Simulation summary

| compound | space group | functional | remark | DFT+Hubbard-I bandgap, when zero or bounded by a 4f state [eV] |
|---|---|---|---|---|
| KEuAsSe₃ | P2₁/c | PBEsol with Hubbard-I f levels | probably, if the other bands' is wider than in PBEsol | 1.8 |